Tl2SrO2 in R-3m | HSE06 hybrid DFT | calculated band gap: 2.46 eV
BeCo3Si2 in No. 65 | r2SCAN meta-GGA | calculated band gap: 0.00 eV
Zn2CdMgSe4 in No. 82 | r2SCAN meta-GGA | V/N: 25.0 Å^3/atom
KSbS2 in No. 13 | DFT (PBEsol) | rigidity modulus: 16 GPa | Young's modulus of elasticity: 40 GPa